DFT results

(111) surface of germanium with every outermost atom terminated by a single hydrogen atom, etch step (*Ge)GeH(OH)2 + HF(g) + H2O(g) → *GeH + GeHF(OH)2(g) + H2O(g) (HF breaking the last Ge-Ge back bond, with H2O as the proton's relay), 1.25 nm² cell / r2SCAN+rVV10 / d(Ge–H) of the new bond in the product: 1.54 angstrom